DFT results

Calculations on the band of the O-H stretch of hydrogen-bonded OH bonded to Al and Si (one mode per cell) at the reacting site after the step O-SiMe3* + AlMe3 → O-AlMe2* + SiMe4 (earlier: SiMe3(NMe2) binds at O-H and loses NMe2 as HNMe2) on α-cristobalite SiO2(101) with 4.9 single silanols per nm² (1.6 nm² cell) with r2SCAN+rVV10 (remark: such values missed their lab check in r2SCAN+rVV10; the product may have lower forms; rough for a hydrogen-bonded group) yield a ν_anh (Morse estimate) of 3322 cm⁻¹.
With r2SCAN+rVV10, we obtain for the band of the O-H stretch of hydrogen-bonded OH bonded to two Hf (one mode per cell) at the reacting site after the step N-H* + SiMe3(NMe2) → N-SiMe3* + HNMe2 on aminated monoclinic HfO2(001), with 3.8 bridging NH2 and 3.8 bridging OH per nm² (1.1 nm² cell) (remark: such values missed their lab check in r2SCAN+rVV10; the product may have lower forms; rough for a hydrogen-bonded group) a ν_anh (Morse estimate) of 2674 cm⁻¹.